Simulation summary

1. Ga2PSb (Pmc21): BEEF-vdW volume per atom 25.4 Å³ per atom